Simulation summary

Within HSE06, NbAg2Au2 (Cm) is found to have a density of states within about 0.4 eV of the Fermi energy of 0.557 states/eV per atom, a Hill shear modulus of 36.49 GPa, an E_VRH of 100.9 GPa, a largest normal-mode wavenumber at the simulation cell's Brillouin-zone center of 182.3 cm-1, an energy of mixing ΔE_mix (reference states: NbAu₄ and NbAg₄, both in space group I4/m) of -53.94 meV per atom and a Hill-averaged Poisson ratio of 0.383. Within GAM, HfScLuC₂ (#44) is found to have a density of states within about 0.4 eV of the Fermi energy of 0.449 states/eV per atom and an energy of mixing ΔE_mix (reference states: Sc₂HfC₂ and Lu₂HfC₂, both in space group Immm) of 17.04 meV per atom. Within LDA, Ni₄CaO₈ (#166) is found to have a density of states within about 0.4 eV of the Fermi energy of 0.557 states/eV per atom, a spin polarisation in the vicinity of the Fermi level of 23.65 % and a largest local magnetic moment (spin contribution) of 1.317 Bohr magnetons. Ni₆Rh₃Sc₂Y (#12) was studied in PBEsol, where its density of states within about 0.4 eV of the Fermi energy equals 1.096 states/eV per atom, its spin polarisation in the vicinity of the Fermi level equals -16.69 %, its Hill shear modulus equals 70.98 GPa, its E_VRH equals 186.7 GPa, its largest normal-mode wavenumber at the simulation cell's Brillouin-zone center equals 269.8 cm-1 and its largest local magnetic moment (spin contribution) equals 0.331 Bohr magnetons. Ir₂LaB₂N (#69) was studied in HSE06, where its density of states within about 0.4 eV of the Fermi energy equals 0.116 states/eV per atom. Within PBEsol, GaZr₃N (#63) is found to have a density of states within about 0.4 eV of the Fermi energy of 0.604 states/eV per atom, a Hill shear modulus of 92.77 GPa, an E_VRH of 231.4 GPa, a Hill-averaged Poisson ratio of 0.247, a vL (polycrystal) of 6.240 km/s and a vt (polycrystal) of 3.615 km/s. MoVS₃Se (#1) was studied in rVV10, where its density of states within about 0.4 eV of the Fermi energy equals 0.596 states/eV per atom and its largest normal-mode wavenumber at the simulation cell's Brillouin-zone center equals 391.2 cm-1. InCuSiGeO₆ (#146) was studied in r2SCAN+rVV10, where its density of states within about 0.4 eV of the Fermi energy equals 0.584 states/eV per atom. Within r2SCAN, SrPd4O8 (R-3m) is found to have a density of states within about 0.4 eV of the Fermi energy of 0.777 states/eV per atom. Na2Li (Cmcm) was studied in PBEsol, where its density of states within about 0.4 eV of the Fermi energy equals 0.468 states/eV per atom, its Hill shear modulus equals 2.49 GPa, its E_VRH equals 6.86 GPa, its largest normal-mode wavenumber at the simulation cell's Brillouin-zone center equals 189.7 cm-1, its alloy formation energy referenced to the P63/mmc phases of sodium and lithium equals 39.70 meV per atom and its Hill-averaged Poisson ratio equals 0.376. TiN was studied in PBEsol, where its density of states within about 0.4 eV of the Fermi energy equals 0.399 states/eV per atom. Al₂Cr₃MnB₄ (#8) was studied in r2SCAN, where its density of states within about 0.4 eV of the Fermi energy equals 0.390 states/eV per atom, its Hill shear modulus equals 200.9 GPa, its E_VRH equals 474.7 GPa, its largest normal-mode wavenumber at the simulation cell's Brillouin-zone center equals 907.2 cm-1, its energy of mixing ΔE_mix (reference states: Mn₂AlB₂ and Cr₂AlB₂, both in space group Cmmm) equals -10.25 meV per atom and its Hill-averaged Poisson ratio equals 0.181.